Calculations on trigonal Ba4Cr2US9 [P321, No. 150] with r2SCAN+rVV10 yield a magnetic moment per atom of 0.0 Bohr magnetons per atom. Calculations on Sc5ZrCo4 [P4/mmm] with r2SCAN yield a magnetic moment per atom of 0.0 Bohr magnetons per atom.